| Formula | Symmetry | System | Theory | Remark | Ea of the net-transport (non-tracer) diffusivity of Hf along b at 300 °C [eV] | log₁₀(Db / cm² s⁻¹) for net Hf transport at 100 °C (non-tracer) | log₁₀(Db / cm² s⁻¹) for net Hf transport at 300 °C (non-tracer) | log₁₀(Db / cm² s⁻¹) for net Hf transport at 400 °C (non-tracer) |
|---|---|---|---|---|---|---|---|---|
| orthorhombic hafnium monosilicide | Pnma, No. 62 | no deviation from stoichiometry | PBEsol + transition-state theory with r2SCAN vibrations | the same calculation in r2SCAN missed its lab check on diffusion in compounds; a lower path may exist | 5.76 | -77.9 | -50.8 | -43.3 |